2H-MoS2 (space group P63/mmc), P on S's site next to a vacancy of S, 2H polytype, at the measured lattice, charge -1, atom: P with 3 Mo at 2.40 to 2.46 Å and 2 S at 3.07 to 3.09 Å, part of the defect by DFT (r2SCAN) -> Bader charge of P (ground state) -0.44 e
zinc blende GaP, gallium vacancy, charge -3, atom: P with 3 Ga at 2.31 to 2.32 Å, 2.1 Å from the defect by DFT (r2SCAN) -> Bader charge of P (ground state) -0.67 e, change in the Bader charge of P (from the perfect crystal) 0.13 e
CuAl$_{2}$ (space group I4/mcm), phosphorus interstitial defect, energetically preferred site, P with 4 neighboring Al by DFT (r2SCAN) -> Bader charge of P -2.09 e, Bader volume of P 23.9 Å³
bare Mo(110) slab, P atom (bonded to 4 Mo of the surface) of reacted PH3 (split into P (on Mo) and 3 × H (on Mo)), surface coverage 0.89 nm⁻² by r²SCAN on r²SCAN+rVV10 geometries (remark: other products may be lower) -> Bader charge of P (ground state) -0.74 e, Bader charge of P (with the core hole, counting its charge) -0.86 e, adsorbate's gain of Bader electrons with the core hole (which overstates the charge transfer) 1.12
GaN (space group P63mc), P on N's site at the extrinsic stacking fault on (0001), charge 0 by DFT (r2SCAN) -> Bader charge of P (on the site nearest the fault plane) -1.09 e, distance from P to its nearest atom (on the site nearest the fault plane) 2.198 Å, Bader charge of P (far from the fault) -1.11 e, distance from P to its nearest atom (far from the fault) 2.2 Å, relaxation volume (far from the fault) 14.4 Å³
bare NiSi (010) substrate (Pnma axes, b < a, c), P atom (in PH2; bonded to 2 H, and to 2 Si of the surface) of reacted PH3 (split into PH2 (on Si) and H (on Si)), surface coverage 0.89 nm⁻² by r²SCAN on r²SCAN+rVV10 geometries (remark: the thin slab distorts; the surface is metastable, as it has a lower form; other products may be lower) -> Bader charge of P (ground state) 0.34 e, Bader charge of P (with the core hole, counting its charge) -0.35 e, adsorbate's gain of Bader electrons with the core hole (which overstates the charge transfer) 0.69
Ag (space group Fm$\bar{3}$m), Ag-site P at the (111) ISF by r²SCAN (VASP) -> Bader charge of P (on the site nearest the fault plane) -0.5 e, shortest P-Ag distance (on the site nearest the fault plane) 2.895 Å, displacement of P off its site (on the site nearest the fault plane) 0.01 Å, Bader charge of P (far from the fault) -0.5 e, shortest P-Ag distance (far from the fault) 2.893 Å, displacement of P off its site (far from the fault) 0.00 Å
interstitial P in amorphous Ta$_{4}$N$_{5}$, initial guess: largest voids, structure relaxed, mean across sites by DFT (r2SCAN) (remark: a learned potential made the glass) -> Bader charge of P (at rest) -0.66 e, Bader volume of P (at rest) 18.7 Å³, magnetic moment of P (at rest) 0.0 μB, distance from P to its nearest atom (at rest) 2.20 Å
4H-SiC (space group P63mc), F on C's site next to P on Si's site, 4H polytype, charge 0, on the Si site with 4 C at 1.89 to 1.90 Å and the C site with 4 Si at 1.89 Å, atom: P with 3 C at 1.85 to 1.88 Å, part of the defect by DFT (r2SCAN) -> Bader charge of P (ground state) 1.25 e
beta-Si3N4 (space group P63/m), C on Si's site next to P on Si's site, charge +1, atom: P with 4 N at 1.55 to 1.69 Å, part of the defect by DFT (r2SCAN) -> Bader charge of P (ground state) 3.45 e
Al (space group Fm-3m), cleavage through a sheet of P on Al sites in the (111) plane, 3.63 P per nm² or 1 per 4 primitive cells of the plane, neutral cell, cut between atomic planes 2.30 Å apart, with P in the crystal before cleaving by DFT (r2SCAN) -> Bader charge of P -1.76 e, shortest P-Al distance 2.789 Å, expansion normal to the sheet -0.10 Å
wurtzite AlN, phosphorus-on-nitrogen substitution, charge 0, atom: P with 4 Al at 2.18 to 2.22 Å, part of the defect by DFT (r2SCAN) -> Bader charge of P (ground state) -2.26 e
Ge (space group Fd-3m), P on Ge's site at the intrinsic stacking fault on (111), charge 0, with its carrier, as in a heavily doped crystal by r²SCAN (VASP) -> Bader charge of P (on the site nearest the fault plane) -0.6 e, shortest P-Ge distance (on the site nearest the fault plane) 2.428 Å, displacement of P off its site (on the site nearest the fault plane) 0.01 Å, Bader charge of P (far from the fault) -0.6 e, shortest P-Ge distance (far from the fault) 2.431 Å, displacement of P off its site (far from the fault) 0.00 Å
a-SiO$_{2}$ (4.1 Si-CH$_{3}$/nm²), P atom (in a molecule with no bond to the surface; bonded to 3 O and C) of intact adsorbed BuPO3H2, surface coverage 0.69 nm⁻² by r²SCAN on r²SCAN+rVV10 geometries (remark: one small patch, and a learned potential made the glass) -> Bader charge of P (ground state) 3.49 e, Bader charge of P (with the core hole, counting its charge) 2.77 e, adsorbate's gain of Bader electrons with the core hole (which overstates the charge transfer) 0.07
GaAs (space group F$\bar{4}$3m), As-site P at the (111) ESF, charge state 0 by r²SCAN (VASP) -> Bader charge of P (on the site nearest the fault plane) -0.8 e, shortest P-Ga distance (on the site nearest the fault plane) 2.394 Å, displacement of P off its site (on the site nearest the fault plane) 0.00 Å, Bader charge of P (far from the fault) -0.8 e, shortest P-Ga distance (far from the fault) 2.394 Å, displacement of P off its site (far from the fault) 0.00 Å
an extra P atom in amorphous W2N, relaxed from the largest voids, mean over sites by DFT (r2SCAN) (remark: a learned potential made the glass) -> Bader charge of P (at the easiest hop's saddle) -0.60 e, Bader volume of P (at the easiest hop's saddle) 15.6 Å³, magnetic moment of P (at the easiest hop's saddle) 0.0 μB, distance from P to its nearest atom (at the easiest hop's saddle) 2.24 Å